DFT results

Calculations on tetragonal BaTiO3 (001) (space group P4mm) grown on SrO-terminated SrRuO3(001) and capped by SrO-terminated SrVO3(001), in short circuit (17 cation planes thick, ending in TiO2, cubic perovskite SrRuO3 and cubic perovskite SrVO3 strained to fit the film, abrupt single-domain model, polarized away from the top interface, reached by spontaneous reversal from the opposite polarity) with spin-polarized r²SCAN+rVV10 on geometries relaxed without spin (remark: the same calculation in HSE06 missed its lab check; sensitive to spin; a band edge is near the Fermi level in r2SCAN+rVV10, so carriers may spill into the film) yield a φ_Bn at the interface where P points from the electrode into the film of 0.58 eV, an n-type Schottky barrier with polarisation pointing towards the interface of 0.06 eV, a hole injection barrier at the electrode from which the polarization points away of 1.64 eV and a hole barrier height for polarization directed toward the interface of 2.16 eV.